According to DFT-r2SCAN, GaN (P63mc) with Ti on 2.78% of the Ga sites (1.2×10²¹ cm⁻³) (periodic array of neutral dopants, at the undoped r2SCAN lattice, site symmetry m, no spin-orbit coupling) (remark: the same calculation in HSE06 missed its lab check; another form is close in energy, and other methods may prefer it; dopant states pin the Fermi level, so the carrier count is an estimate) has a conductivity effective mass along c (pristine host, rigid-band model, same electron density) of 0.260 m_e and a conductivity effective mass perpendicular to c (pristine host, rigid-band model, same electron density) of 0.291 m_e.
At the r2SCAN ΔSCF on r2SCAN+rVV10 geometries level, an F atom (bonded to Al of the surface) of reacted hexafluorobutadiene (split into 2 × F (on Al) and C4F4 (on Al and Ni)) on bare NiAl(110) (coverage 1.08 per nm²) (remark: not checked against measurements; other products may be lower) shows a ΔE_B(F 1s) + Φ(adsorbate-free surface), relative to gaseous C4F6 F bonded to C at 1.31 Å of -6.68 eV, an initial-state part of the F 1s shift (relative to F bonded to C in gaseous C4F6, F-C 1.31 Å, after adding the adsorbate-free surface's work function) of -3.79 eV and a final-state (screening) part of the F 1s shift (relative to F bonded to C in gaseous C4F6, F-C 1.31 Å, after adding the adsorbate-free surface's work function) of -2.89 eV.